r²SCAN+U gives tetragonal MnAcBaO₄ (I4mm) a formation enthalpy of -2.97 eV per atom.